First-principles data

Cr, (111) film, about 11 Å thick, with Fe for the outermost Cr by r2SCAN (remark: doubtful) → calculated VBM–CBM gap 0.0 eV
MgZrN<sub>2</sub> in R-3m, magnesium-site indium, on 1 of 7 sublattice sites by PW91 → energy of substitution 3.1 eV
CsCl in Pm-3m by PBE+D4 → calculated min. direct gap 5.142 eV [experiment: band gap = 8.3 eV (CsCl type, mostly low-temperature values)]
(010) TiGeO<sub>4</sub> surface in Cmmm, film thickness 16.3 Å by PBE → E<sub>vac</sub> − E<sub>CBM</sub> 6.6 eV
(100) CaMn<sub>5</sub>S<sub>6</sub> surface in C2/m, film thickness 11.1 Å by PBE (remark: not the ground state) → specific surface energy 0.8 J/m^2
MoNbS<sub>4</sub> in P-6m2, neutral niobium on the molybdenum site, biaxially strained by -1.2% in the (0001) plane, cell of 24 atoms by GFN1-xTB (tight binding) → density of states within about 0.4 eV of the Fermi energy 0.687 states/eV per atom
(11-20) HfZrN<sub>2</sub> surface in P-6m2, film thickness 4.7 Å by revPBE (remark: doubtful: it includes the strain energy of another functional's geometry) → specific surface energy 2.5 J/m^2
Pb<sub>4</sub>Sn<sub>2</sub>Sb<sub>2</sub>O<sub>13</sub> in Imm2 by PBEsol → density ρ 8.438 g/cm3, average nearest-neighbor distance ⟨d<sub>NN</sub>⟩ 2.080 Å, length of lattice vector a 7.472 Å, unit-cell parameter b 7.532 Å, unit-cell edge length c 10.61 Å, average distance d<sub>avg</sub> from Sn to the 6 nearest atoms 2.072 Å
rhombohedral CrBr<sub>3</sub>, freestanding sheet, 2 monolayers by HSE06 → E<sub>vac</sub> − E<sub>CBM</sub> 4.5 eV
(11-20) 2H-LiNbS<sub>2</sub> surface in P6<sub>3</sub>/mmc, film thickness 6.7 Å by PBE (remark: doubtful: it includes the strain energy of another functional's geometry) → specific surface energy 1.5 J/m^2
(11-20) Hg<sub>4</sub>ZnSeTe<sub>4</sub> surface in R3m, film thickness 6.7 Å by LDA (remark: doubtful: it includes the strain energy of another functional's geometry) → specific surface energy 0.3 J/m^2
(0001) Fe<sub>3</sub>Co<sub>2</sub> surface in R-3m, film thickness 12.3 Å by PBE → average nearest-neighbor distance ⟨d<sub>NN</sub>⟩ 2.392 Å, film thickness (nucleus to nucleus) 11.12 Å, separation of the closest pair of atoms 2.282 Å
(11-20) RbTiPBr<sub>2</sub> surface in P-6m2, film thickness 4.2 Å by PBEsol → average nearest-neighbor distance ⟨d<sub>NN</sub>⟩ 2.550 Å, film thickness (nucleus to nucleus) 5.120 Å, separation of the closest pair of atoms 2.252 Å
(100) Mg<sub>4</sub>ZnO<sub>5</sub> surface in C2/m, film thickness 8.6 Å by PBEsol → specific surface energy 3.1 J/m^2
3R-MoS<sub>2</sub>, freestanding sheet, 2 monolayers by PBE+D3(BJ) → cleaving energy 0.5 J/m^2
(11-20) Ge<sub>3</sub>C surface in R3m, film thickness 7.3 Å by PBE → average nearest-neighbor distance ⟨d<sub>NN</sub>⟩ 2.107 Å, film thickness (nucleus to nucleus) 6.915 Å, separation of the closest pair of atoms 1.937 Å